r2SCAN+SOC predicts that Sc substituting for Nb (site 3 of 3) in Nb5Si3 in I4/mcm (5% Sc) has a D(E) averaged from about 0.4 eV below to about 0.4 eV above EF of 0.350 states/eV per atom.
mBEEF predicts that Cd_Mg in intermetallic Mg2In9Bi in P4/mmm, tetragonal (1 in 4) has a D(E) averaged from about 0.4 eV below to about 0.4 eV above EF of 0.418 states/eV per atom.
HSE06 gives V_Mg× (next to 8 Mg and 4 Pt) in intermetallic Mg5Pt2 in P-1, triclinic (28-atom cell) a D(E) averaged from about 0.4 eV below to about 0.4 eV above EF of 0.308 states/eV per atom.
r2SCAN predicts that Cu_Ni in intermetallic Y3Pt2Ni in P4/mmm, tetragonal (11.1% Cu) (remark: doubtful: the k-mesh, or the interpolation on it, may be too coarse) has a D(E) averaged from about 0.4 eV below to about 0.4 eV above EF of 0.539 states/eV per atom.
PBEsol gives V_Co× in Co2N (cobalt nitride) in Pbcn, orthorhombic (24-atom cell) a D(E) averaged from about 0.4 eV below to about 0.4 eV above EF of 0.935 states/eV per atom.
HSE06 gives Ti11SbAl4C8 in Pm, monoclinic (close pair) a D(E) averaged from about 0.4 eV below to about 0.4 eV above EF of 0.276 states/eV per atom.
HSE06 gives a neutral W-on-Sn antisite (next to 5 S and 1 Se) in WSn3S5Se3 in Cm (24-atom cell) a D(E) averaged from about 0.4 eV below to about 0.4 eV above EF of 0.114 states/eV per atom.
HISS gives NbMo3S2Se6 in P-6m2, hexagonal a D(E) averaged from about 0.4 eV below to about 0.4 eV above EF of 0.147 states/eV per atom.